Computed values

Calculations on monoclinic ZrHfB [P2/m, #10] (1 + 1 superlattice) with DFT-PBEsol yield a volume of 16.1 Å³/atom. With DFT-HSE06, we obtain for hexagonal Zn<sub>3</sub>Ta [P-6m2, #187] an energy of formation of 0.04 eV/atom. With SevenNet-l3i5 (machine-learned potential), we obtain for orthorhombic Sn<sub>2</sub>Pd<sub>5</sub>Ag<sub>5</sub> [Pmmm, #47] (1 + 1 superlattice) a shear modulus (Hill average) of 28.07 GPa, a Young's modulus (Hill average) of 77.80 GPa, a Poisson's ratio (Hill average) of 0.386, a longitudinal speed of sound in a polycrystal of 3.804 km/s, a transverse speed of sound in a polycrystal of 1.640 km/s and an elastic Debye temperature of 213.1 K. With WC, we obtain for tetragonal PtPdYb<sub>2</sub>Sb<sub>2</sub> [P-4m2, #115] (1 + 1 superlattice) a computed band gap of 0.00 eV. With MGGAC, we obtain for orthorhombic SnAlTa<sub>3</sub>Zr [Aem2, #39] (1 + 1 superlattice) a density of states within about 0.4 eV of the Fermi level of 0.582 states/eV per atom. With BEEF-vdW, we obtain for orthorhombic CoLaSr [Cmcm, #63] an energy of formation of -0.01 eV/atom. Calculations on tetragonal GaNiAuPt [P4/nmm, #129] (1 + 1 superlattice) with PBEsol+SOC yield a computed band gap of 0.00 eV. Calculations on ZrSnSi2O8 [I-4] (1 + 1 superlattice) with SCAN yield a median energy of the optical transitions of 10.26 eV.